compound & case & functional & remark & ⟨d$_{NN}$⟩ around As [Å] & smallest interatomic separation between As and its nearest neighbors (NN) [Å] & longest first-neighbour distance around the arsenic atom [Å] & off-site displacement of the arsenic atom [Å] & avg. NN bond length of the replaced host atom (undoped) [Å] \\
\hline
SnO2 (P42/mnm) with As on 6.25% of the Sn sites (1.7×10²¹ cm⁻³) & periodic array of neutral dopants, at the undoped r2SCAN lattice, site symmetry mmm & DFT-r2SCAN & not checked against measurements & 1.929 & 1.927 & 1.930 & 0.00 & 2.064 \\